1. cluster of 4 Ni atoms on pristine, unpassivated wurtzite ZnO(10-10), most stable configuration found, no reaction with the surface: rev-vdW-DF2 (remark: the same calculation in r2SCAN+rVV10 missed its lab check; a cluster changed between flat and heaped in this method; the flat form isn't level) formation energy per atom with respect to bulk metal 1.55 eV, energy to split into supported clusters of 2 and 2 atoms 1.01 eV
2. a 3-atom Al cluster on α-cristobalite SiO2(101) with 2.4 OSiMe3 and 2.4 OH per nm², lowest form found, unreacted with the surface: rev-vdW-DF2 (remark: the same calculation in r2SCAN+rVV10 missed its lab check; may include a change of the surface itself; an atom lies within the surface; rests on an intact structure that is metastable against reacting with the surface) formation energy per atom with respect to bulk metal 1.88 eV, binding energy per atom relative to free atoms (positive = bound) 1.47 eV
3. Co_4/TiO2(110) (rutile, clean surface), most stable configuration found, no reaction with the surface: GGA-PBEsol (remark: the same calculation in r2SCAN+rVV10 missed its lab check; depends on the slab's thickness) formation energy per atom with respect to bulk metal 1.93 eV, binding energy per atom relative to free atoms (positive = bound) 3.89 eV
4. a 2-atom Mg cluster on bare InP(110), lowest form found, unreacted with the surface: rev-vdW-DF2 (remark: the same calculation in r2SCAN+rVV10 missed its lab check; the flat form isn't level) formation energy per atom with respect to bulk metal 0.10 eV, binding energy per atom relative to free atoms (positive = bound) 1.28 eV
5. cobalt cluster (n = 4) on a bare monoclinic-phase WO3(001) substrate, most stable configuration found, no reaction with the surface: rev-vdW-DF2 (remark: the same calculation in r2SCAN+rVV10 missed its lab check) formation energy per atom with respect to bulk metal 1.39 eV, binding energy per atom relative to free atoms (positive = bound) 3.78 eV, energy to split into supported clusters of 2 and 2 atoms 0.32 eV
6. 2-atom Nb cluster on bare NiSi(010), in the setting Pnma, whose b is the shortest axis, minimum-energy geometry found, adsorbate–surface reaction allowed: r2SCAN+rVV10 (remark: this method missed its lab check; it reacts with the surface, and a lower structure may well be missing; the thin slab distorts; the surface is metastable, as it has a lower form) formation energy per atom with respect to bulk metal 0.05 eV, binding energy per atom relative to free atoms (positive = bound) 6.71 eV
7. Co_5 supported on β-Si3N4 (10-10) with 4.5 NH2 per nm² and 4.5 NH per nm², most stable configuration found, no reaction with the surface: r2SCAN+rVV10 (remark: this method missed its lab check; rests on an intact structure that is metastable against reacting with the surface; the program warned about an electronic state; the reference is hcp Co, though this method puts fcc lower) formation energy per atom with respect to bulk metal 2.08 eV
8. 6-atom Au nanocluster on a single-layer 1T-SnS2 nanosheet, most stable configuration found, no reaction with the surface: rev-vdW-DF2 (remark: the same calculation in r2SCAN+rVV10 missed its lab check) formation energy per atom with respect to bulk metal 1.02 eV, binding energy per atom relative to free atoms (positive = bound) 2.35 eV, energy to split into supported clusters of 4 and 2 atoms 1.59 eV, energy to split into supported clusters of 3 and 3 atoms 0.72 eV
9. GaN(10-10)-supported Fe_5 cluster (bare support), most stable configuration found, no reaction with the surface: rev-vdW-DF2 (remark: the same calculation in r2SCAN+rVV10 missed its lab check) formation energy per atom with respect to bulk metal 1.34 eV, binding energy per atom relative to free atoms (positive = bound) 3.69 eV, energy to split into supported clusters of 3 and 2 atoms 1.30 eV